Computed values

Au8Al (I4/mmm, tetragonal) / PET-OMAD-S (machine-learned potential) / V/N: 16.7 Å³ per atom
Ag2CuAl2 (Fmmm, orthorhombic) / r2SCAN+D3(BJ) / V/N: 15.2 Å³ per atom
spinel MgGa2O4 (Fd-3m) / SG4 / V/N: 10.4 Å³ per atom
LaYGa2O6 (R32, rhombohedral) / HSE06 / V/N: 11.4 Å³ per atom
CdMg3Zn2O6 (Cm, monoclinic) / PBEsol / V/N: 12.5 Å³ per atom
Ti2Nb2In (C2/m) / PBEsol / V/N: 17.8 Å³ per atom
Ca4AgPd3Zn2 (C2, monoclinic) / r2SCAN / V/N: 21.8 Å³ per atom
CsRbPdSe2 (Imm2, orthorhombic) / PBEsol / V/N: 30.0 Å³ per atom
RhPt3 (Fmmm, orthorhombic) / r2SCAN / V/N: 14.9 Å³ per atom
LaYMg2Cd4 (P4/mmm, tetragonal) / r2SCAN+D3(BJ) / V/N: 23.7 Å³ per atom
W4Pt4AgAu3 (I4mm) / EAM (force field) (remark: doubtful: it relaxed to a cell whose proportions differ from the given one's by over 8%) / V/N: 16.4 Å³ per atom
Cu2In2TeS3 (C2) / HSE06 / V/N: 23.5 Å³ per atom
TiAgZnIn (P4mm, tetragonal) / PET-MAD-S 1.6 (machine-learned potential) / V/N: 17.4 Å³ per atom
Rh5Cu (P4/mmm, tetragonal) / PET-OMAD-S (machine-learned potential) / V/N: 13.2 Å³ per atom
TaTiWMo5 (P4_2/mmc, tetragonal) / EAM (force field) / V/N: 16.1 Å³ per atom
Hf3NbAg4Ge8 (I4mm, tetragonal) / PBEsol / V/N: 17.1 Å³ per atom